Calculated properties

r2SCAN+rVV10 run on free-standing (011) slab of polar orthorhombic (Pca21) HfO2 with 8 cation layers, c as the polar axis, uptake of 1 H2O per surface in a 37 Å² cell (remark: not checked against measurements) finished: mean bond length of OH bound to 2 cations (at the polarization's negative face) = 2.19 Å, mean Bader charge of OH bound to 2 cations (at the polarization's negative face) = -0.70 e
r2SCAN+rVV10 run on free-standing Hf0.5Zr0.5O2 slab (parent phase: monoclinic P21/c, orientation: (111), cation layers: 3), interleaved Hf and Zr planes, top and bottom surfaces each with 4 H2O adsorbed per 49 Å² cell (remark: not checked against measurements; sensitive to the arrangement of H) finished: mean bond length of OH bound to 2 cations (at the face with the higher vacuum level) = 2.15 Å, mean Bader charge of OH bound to 2 cations (at the face with the higher vacuum level) = -0.69 e, mean bond length of H2O bound to 1 cation (at the face with the higher vacuum level) = 2.42 Å, mean Bader charge of H2O bound to 1 cation (at the face with the higher vacuum level) = 0.01 e